Computed values

| Formula | Symmetry | Case | Theory | Remark | Result |
|---|---|---|---|---|---|
| Gd2Ti2O7 | Fd-3m | Zr substituting for Gd, 1 in 8 | r2SCAN meta-GGA | - | net μ_spin per cell 50 μB; maximum site-projected spin moment 6.913 μB |
| Mg5Zn3Se8 | Cmm2 | Bi substituting for Zn (site 2 of 2), 1 in 6 | revTPSS | - | net μ_spin per cell 1 μB; maximum site-projected spin moment 0.315 μB |
| Dion–Jacobson phase CsSr₂Nb₃O₁₀ | - | Mo replacing Nb (6-fold site), 1 in 6 | RS-DDH | doubtful | net μ_spin per cell 0.500 μB; maximum site-projected spin moment 0.451 μB |
| MgHgZn2Te4 | R3m | neutral Zn vacancy (site 2 of 2), 32-atom cell | r2SCAN meta-GGA | doubtful: the moment doesn't fit the electron count, so bands are partly filled on this k-mesh | net μ_spin per cell 0.741 μB; maximum site-projected spin moment 0.112 μB |
| alpha-Ga₂O₃ | - | vanadium replacing Ga, 1 in 16 | EV93 | - | net μ_spin per cell 1.999 μB; maximum site-projected spin moment 1.844 μB |
| BaIn₂Te₄ | Cccm | Bi replacing Te (site 1 of 2), 1 in 16 | DFT (PBEsol) | - | net μ_spin per cell 1 μB; maximum site-projected spin moment 0.334 μB |
| ordered Hf₀.₅Ti₀.₅GeO₄ | Cm | neutral vacancy on the Ge sublattice (site 1 of 2), 36-atom cell | r2SCAN meta-GGA | - | net μ_spin per cell 4 μB; maximum site-projected spin moment 1.312 μB |
| SrCaGe | F4̄3m | Lu replacing Ca, 1 in 8 | SCAN+rVV10 | doubtful: the moment doesn't fit the electron count, so bands are partly filled on this k-mesh | net μ_spin per cell 0.778 μB; maximum site-projected spin moment 0.036 μB |
| n = 3 Ruddlesden–Popper Sr₄Ti₃O₁₀ | - | Y replacing Sr (9-fold site), 25% Y | r2SCAN meta-GGA | doubtful | net μ_spin per cell 0.360 μB; maximum site-projected spin moment 0.131 μB |
| wolframite-type ScTaO₄ | P2/c | Hf replacing Ta, 1 in 4 | SCAN | - | net μ_spin per cell 1 μB; maximum site-projected spin moment 0.138 μB |
| Ga₆AlN₇ | Cm | neutral N self-interstitial, 28-atom cell | r2SCAN meta-GGA | - | net μ_spin per cell 1 μB; maximum site-projected spin moment 0.385 μB |
| Ba₃ZrFe₂O₉ | P3̄m1 | K replacing Ba (site 2 of 2), 1 in 9 | WC | - | net μ_spin per cell 23 μB |
| CsO₃Br | R3m | Se replacing Br, 1 in 9 | DFT-LDA | - | net μ_spin per cell 1 μB; maximum site-projected spin moment 0.260 μB |
| zircon-type LuVO4 | I41/amd | Ag substituting for Lu, 1 in 6 | DFT (PBEsol) | doubtful: the moment doesn't fit the electron count, so bands are partly filled on this k-mesh | net μ_spin per cell 1.186 μB; maximum site-projected spin moment 0.321 μB |
| MgLa₃AlS₇ | P6₃ | Br replacing S (site 3 of 3), 1 in 14 | DFT (PBEsol) | doubtful | net μ_spin per cell 0.296 μB; maximum site-projected spin moment 0.026 μB |
| MnGa₂S₂Se₂ | C2 | Pb replacing Ga (site 1 of 2), 1 in 10 | DFT (PBEsol) | - | net μ_spin per cell 24 μB; maximum site-projected spin moment 4.127 μB |
| M-type GdTaO₄ | - | Cl replacing O (4-fold site), 1 in 16 | TASK | - | net μ_spin per cell 29 μB; maximum site-projected spin moment 6.765 μB |
| Ba₂AgO₆I | R3̄ | Te replacing I, 1 in 4 | r2SCAN+D3(BJ) | doubtful | net μ_spin per cell 0.407 μB; maximum site-projected spin moment 0.103 μB |
| Cu₄CrSe₄ | I4̄2m | W replacing Cr, 1 in 4 | HSE12 | - | net μ_spin per cell 8 μB; maximum site-projected spin moment 3.276 μB |
| ordered In₀.₈₇₅Ga₀.₁₂₅As₀.₁₂₅Sb₀.₈₇₅ | Cm | neutral antisite As on the In sublattice (site 7 of 7), 48-atom cell | DFT (PBEsol) | doubtful | net μ_spin per cell 0.444 μB; maximum site-projected spin moment 0.053 μB |
| GaSe | P-6m2 | B substituting for Se (site 1 of 2), 1 in 16 | r2SCAN+rVV10 | doubtful | net μ_spin per cell 1 μB |
| CsCl₂ | I4/mmm | Ba replacing Cs, 1 in 10 | DFT-LDA | - | net μ_spin per cell 1 μB; maximum site-projected spin moment 0.451 μB |
| ordered In₀.₆₂₅Ga₀.₁₂₅Al₀.₂₅As | Pm | neutral vacancy on the In sublattice (site 3 of 5), 32-atom cell | DFT (PBEsol) | doubtful | net μ_spin per cell 0.408 μB; maximum site-projected spin moment 0.092 μB |
| Cs₂V₅O₁₃ | I4mm | neutral vacancy on the O sublattice (site 4 of 4), 40-atom cell | DFT (PBEsol) | doubtful: the moment doesn't fit the electron count, so bands are partly filled on this k-mesh | net μ_spin per cell 1.778 μB; maximum site-projected spin moment 0.472 μB |
| ZnHfN₂ | P3m1 | Ge replacing N (6-fold site), 1 in 18 | DFT (PBEsol) | - | net μ_spin per cell 1 μB; maximum site-projected spin moment 0.226 μB |
| SrB₄O₇ | Pmn2₁ | Ge replacing B (site 2 of 2), 1 in 16 | r2SCAN meta-GGA | doubtful: the cell isn't fully relaxed | net μ_spin per cell 1 μB; maximum site-projected spin moment 0.170 μB |
| InAlP2 | P-4m2 | Pb substituting for In, 12.5% Pb | DFT (PBEsol) | doubtful: the moment doesn't fit the electron count, so bands are partly filled on this k-mesh | net μ_spin per cell 0.874 μB; maximum site-projected spin moment 0.101 μB |
| ordered In₀.₅Ga₀.₅P₀.₇₅As₀.₂₅ | Pm | neutral antisite Ga on the P sublattice (site 3 of 6), 32-atom cell | DFT-LDA | doubtful | net μ_spin per cell 0.003 μB |
| ZnMoF₆ | - | Nb replacing Mo in a sheet, 1 in 4 | r2SCAN+rVV10 | - | net μ_spin per cell 7 μB; maximum site-projected spin moment 1.576 μB |
| ordered Y₃Sc₀.₅Ga₀.₅N₄ | R3̄m | neutral vacancy on the Y sublattice (site 2 of 3), 48-atom cell | optPBE-vdW | doubtful: the moment doesn't fit the electron count, so bands are partly filled on this k-mesh | net μ_spin per cell 2.255 μB; maximum site-projected spin moment 0.205 μB |
| Mn₂Cr₃AlSe₈ | R3̄m | neutral vacancy on the Mn sublattice, 28-atom cell | r2SCAN meta-GGA | - | net μ_spin per cell 31 μB; maximum site-projected spin moment 4.311 μB |
| Fe3Al2Si3 | P-1 | Te substituting for Al (13-fold site), 1 in 8 | DFT-LDA | - | net μ_spin per cell 3 μB; maximum site-projected spin moment 0.562 μB |